Computed values

PdInF₅ (P6₃/mmc, #194) was studied in r2SCAN, where its heat of formation equals -1.94 eV/atom.
Ti₂Pt₃Ag (P4/mmm, #123) was studied in r2SCAN, where its heat of formation equals -0.79 eV/atom.
BaV₄O₆ (P4/mmm, #123) was studied in r2SCAN, where its heat of formation equals -2.61 eV/atom.
Within r2SCAN, Ca₅Zr₃Ge₇TeO₂₈ (Pm, #6) (without spin polarization) is found to have a heat of formation of -2.57 eV/atom.
Within r2SCAN+U, NiPd₂O₃ (R3̄m, #166) is found to have a heat of formation of -0.59 eV/atom.
Within PBEsol, Cr₃Zn₂N (P4₁32, #213) is found to have a heat of formation of -0.22 eV/atom.
Within r2SCAN+rVV10, PtGaSbS₆ (P2₁/m, #11) (without spin polarization) is found to have a heat of formation of -0.40 eV/atom.
Y₂ScNi₂Bi₅ (Pm, #6) was studied in r2SCAN+rVV10, where its heat of formation equals -0.65 eV/atom.
MnAl2Si (P42/mnm) was studied in r2SCAN, where its heat of formation equals -0.15 eV/atom.
Within r2SCAN, TaF5 (I4/m) (no spin) is found to have a heat of formation of -3.40 eV/atom. In the lab, TaF5 (monoclinic, C2/m) shows a formation enthalpy of -1904 kJ/mol, or -3.289 eV/atom.
Be₅CN₂ (R3̄m, #166) was studied in r2SCAN, where its heat of formation equals -0.68 eV/atom.
BaReO₃ (Pm3̄m, #221) was studied in HSE06, where its heat of formation equals -2.14 eV/atom.
HfWO5 (Pnma) was studied in r2SCAN+rVV10, where its heat of formation equals -2.92 eV/atom.
CdMoTe₂ (R3̄c, #167) was studied in r2SCAN+rVV10, where its heat of formation equals -0.19 eV/atom.
Cu₃RuO₅ (P1̄, #2) was studied in r2SCAN, where its heat of formation equals -0.77 eV/atom.
Ti₃Fe₅Co₄Si₄ (Fm3̄m, #225) was studied in r2SCAN, where its heat of formation equals -0.49 eV/atom.